Calculated properties

| Formula | Case | Method | Remark | Result |
|---|---|---|---|---|
| reaction RuO4* → RuO3* + O* on Al-terminated RuAl(100) precovered with 16.7 O per nm² | periodic surface cell of 1.07 square nanometres | RPBE//rev-vdW-DF2 | the layer has a lower arrangement that the search missed; the surface itself rearranges; the layer rearranges into a lower form than its reference; a reactant or product has no intact minimum | energy of the transition state relative to the gas-phase reactant -2.00 eV |
| amorphous indium gallium zinc oxide (In:Ga:Zn = 3:2:1 in atomic ratio) with interstitial oxygen | at a site where it rests at charge 0 as a peroxide ion, with O bonded to Ga at 1.97 Å, Ga at 2.02 Å, Zn at 2.15 Å, and O bonded to In at 2.18 Å, Zn at 2.24 Å | hybrid DFT (HSE06) | a learned potential made the glass; not checked against measurements, and a related check on crystals missed; the RPA puts such levels lower in energy; one site in one model | transition level below conduction band (0/-2) 0.68 eV |
| bare W(110) | HfCl4 adsorbed on a full inhibitor layer of butyl(dimethylamino)dimethylsilane (bound by SiMe2(nBu)(NMe2) → SiC8H20N* + ½ H2; 2.0 per nm²), 1.48 nm² cell, gas at 10 Pa | transition-state theory on r2SCAN+rVV10 | not checked against measurements; with estimated vibrations | log10 of the equilibrium fractional coverage by the intact molecule, ignoring reactions (250 °C) -9.4 |
| amorphous Si3N4 slab terminated by NH2 (4.3 nm⁻²) and NH (4.3 nm⁻²) | surface N atom (bonded to 2 H and Si, and to C of the adsorbate; 1.1 Å below the adsorbate-free surface's top heavy atom) beside reacted benzaldehyde (inserted into a surface Si-N bond), surface coverage 0.86 nm⁻² | HSE06 ΔSCF on r2SCAN+rVV10 geometries | its lab check passed, but had no case like this; one small patch, and a learned potential made the glass; the surface is metastable, as it has a lower form; other products may be lower | core-level N 1s binding energy (from the vacuum level of the adsorbate-free surface, calibrated to one measured line) 404.33 eV; core-level N 1s binding-energy shift (relative to the substrate's own line) 3.26 eV |
| amorphous indium gallium zinc oxide with an atomic ratio of In:Ga:Zn = 1:3:6 | O atom (bonded to 1 Ga and 2 Zn; 2.54 Å from the defect) at interstitial H (charge -1; as H on metal; nearest metals Zn at 1.7 Å, In at 1.9 Å, Zn at 2.8 Å, Zn at 2.9 Å and Zn at 3.2 Å) | LAK on r2SCAN geometries | such values missed their lab check; a learned potential made the glass; usually not the lowest form at this charge | quadrupole coupling C_Q of ¹⁷O 4.42 MHz |
| gaseous AlCl2(PH3) | name: dichloro(phosphine)aluminium | ωB97M-V//ωB97X-D3(BJ) | - | change in the cation's energy on relaxing from the neutral's geometry -1.14 eV; change in the anion's energy on relaxing from the neutral's geometry (the anion is in loosely held pieces) -0.94 eV |
| amorphous gallium-zinc oxide (5:1 Ga:Zn) | Ga atom (bonded to 5 O; 3.13 Å from the defect) at an O vacancy (charge +2; the missing O was bonded to 3 Ga and 1 Zn; nearest metals Ga at 2.1 Å, Ga at 2.3 Å, Ga at 2.8 Å, Zn at 2.9 Å and Ga at 3.1 Å) | DFT (r2SCAN) | such values missed their lab check; a learned potential made the glass; includes a lasting rearrangement of the glass | quadrupole coupling C_Q of ⁷¹Ga 19.7 MHz; field-gradient asymmetry η 0.51 |
| amorphous InGaZnO4 (cooled at 270 K/ps) | O atom (bonded to 2 In and 2 Zn; 3.07 Å from the defect) at interstitial H (charge -1; as a hydroxyl; nearest metals Zn at 2.2 Å, Zn at 2.3 Å, In at 2.5 Å, In at 2.6 Å and In at 2.7 Å) | HSE06 on r2SCAN geometries | such values missed their lab check; a learned potential made the glass; metals trap two of the electrons, and in HSE06 such forms are almost never as stable as charge +1; includes a lasting rearrangement of the glass | quadrupole coupling C_Q of ¹⁷O -2.21 MHz |